Simulation summary

amorphous oxide of Ga and Zn in the atomic ratio 2:1, Ga atom (neighbours O at 1.82, 1.84, 1.88 and 1.89 Å; nearest metal Zn at 3.06 Å; 4.66 Å from the defect) at an O vacancy (charge +1; the missing O was bonded to 2 Ga and 2 Zn; nearest metals Ga at 1.8 Å, Ga at 2.0 Å, Zn at 2.5 Å, Zn at 2.5 Å and Zn at 2.8 Å) by r2SCAN (remark: a learned potential made the glass; this form is never the stable one in HSE06) -> N_s↑ − N_s↓ in the atom's PAW sphere 0.002 electrons, p-electron spin moment of the atom within its PAW sphere 0.001 electrons, atomic d spin population ρ_d within the PAW radius 0.000 electrons
am-InGaZnO4, In atom (neighbours O at 2.04, 2.18, 2.18 and 2.22 Å; nearest metal Zn at 2.83 Å; 2.55 Å from the defect) at an O vacancy holding one H (charge 0; as H on metal; the missing O was bonded to 1 In and 3 Zn; nearest metals Zn at 1.7 Å, Zn at 1.9 Å, Zn at 2.6 Å, In at 2.7 Å and Ga at 3.2 Å) by r2SCAN (remark: a learned potential made the glass; this form is never the stable one in HSE06) -> N_s↑ − N_s↓ in the atom's PAW sphere 0.044 electrons, p-electron spin moment of the atom within its PAW sphere 0.049 electrons, atomic d spin population ρ_d within the PAW radius 0.019 electrons